First-principles data

Within r2SCAN+rVV10, a rearranged form of fluorinated α-Al2O3(1-102), with terminal F and bridging F, after replacing 1.6 O per nm² by 2 F each (1.22 nm² cell) (remark: a rebuilt layer, which a real surface needn't reach; from a provisional projection) is found to have a ⟨ICOHP⟩ before modification (intact back bonds to F and O, surface Al receiving 1 added F) of -5.13 eV and an avg. ICOHP of intact Al–F/Al–O back bonds, after modification, surface Al with 1 added F of -4.92 eV.